{"formula": "vitreous GeSe₂", "case": "reaction Ge-Se + H2O → Ge-OH + H-Se of one molecule with one Ge-Se bond, one site chosen for a low-lying TS, d(Ge–Se) = 2.41 Å, ∠Ge–Se–Ge = 108°, 4 Se on the attacked Ge, 2 Ge on the leaving Se", "xc": "PBE0-D3(BJ) on r2SCAN+rVV10 geometries", "remark": "the same calculation in r2SCAN+rVV10 missed its lab check on reaction energies; a learned potential made the glass", "reaction energy ΔE referenced to the isolated molecule and the bare glass, negative if favorable [eV]": 0.06}
{"formula": "4H-silicon carbide", "sg": "#186", "case": "F incorporated on the C sublattice next to Ga incorporated on the Si sublattice, 4H polytype, Si(h) and C(k) sites, q = +1, S = 1/2, ~C1", "xc": "r2SCAN on HSE06 geometries", "remark": "this charge is never the stable one", "spin population summed over all C atoms [electrons]": 0.20, "spin population summed over all F atoms [electrons]": 0.12, "spin population summed over all Ga atoms [electrons]": 0.06, "spin population summed over all Si atoms [electrons]": 0.62}
{"formula": "monoclinic HfO2", "sg": "P21/c", "case": "La on Hf's site next to W on Hf's site, charge +1", "xc": "r2SCAN", "remark": "such values missed their lab check, which had only other elements", "initial-state Hf 4f core-level binding energy shift relative to the pristine crystal for an atom 3.4 Å from the defect center [eV]": 0.41, "initial-state Hf 4f core-level binding energy shift relative to the pristine crystal for an atom 4.5 Å from the defect center [eV]": 0.27, "initial-state Hf 4f core-level binding energy shift relative to the pristine crystal for an atom 4.7 Å from the defect center [eV]": 0.05}
{"formula": "m-zirconia", "case": "N incorporated on the O sublattice next to Sc incorporated on the Zr sublattice, charge +1, spin 1/2, on the O site with 3 Zr at a mean 2.09 Å, about C1 symmetry, nucleus: Zr with 6 O at 2.06 to 2.27 Å and 1 N at 2.25 Å, 2.25 Å from the atom with the most spin", "xc": "HSE06", "remark": "the isotropic part lacks core polarization", "⁹¹Zr anisotropic hyperfine coupling constant b (A∥ = a + 2b) [MHz]": 0.81}
{"formula": "GaAs", "sg": "F-43m", "case": "Ga vacancy at the perfect screw dislocation, Burgers vector 1/2⟨110⟩, line along ⟨110⟩, core structure: glide set, reconstructed with a double period, one defect per 16.0 Å of line", "xc": "r2SCAN", "lowest-energy site to core center distance (q = -1) [angstrom]": 1.3, "excess Voronoi volume, in the undecorated dislocation core, of the lowest-energy site for defect charge -1 [%]": 5.3}
{"formula": "gaseous TiCl3(NC4H8)", "case": "name: trichloro(pyrrolidino)titanium", "xc": "G0W0@ωB97X-D3(BJ)//ωB97X-D3(BJ)", "remark": "not checked against measurements", "binding energy of occupied level 19, counted from the highest, with levels of like energy grouped [eV]": 24.2, "binding energy of occupied level 20, counted from the highest, with levels of like energy grouped [eV]": 24.5, "binding energy of occupied level 21, counted from the highest, with levels of like energy grouped [eV]": 28.6}
{"formula": "adsorbed triethylgallium on an adsorbate-free Ni(111) surface", "case": "coverage 1.20 per nm², reacted: split into GaC2H5 (on Ni) and 2 × C2H5 (on Ni), 2 Ga-C bonds opened", "xc": "vdW-DF2", "remark": "the same calculation in r2SCAN+rVV10 missed its lab check; other products may be lower", "reactive chemisorption energy, gas-phase reference (negative = exothermic) [eV]": -1.54}
{"formula": "wurtzite aluminum nitride", "sg": "#186", "case": "Mg incorporated on the Al sublattice next to Zr incorporated on the Al sublattice, most stable configuration of each charge state", "xc": "DD-r2SCAN", "remark": "its two charges lie on unlike sites or axes; not checked against measurements", "donor level (+/0) above E_v [eV]": 0.70, "dε(+1/0)/dP, referenced to the VBM [meV/GPa]": -7, "linear pressure coefficient of E_CBM − ε(+1/0) [meV/GPa]": 50}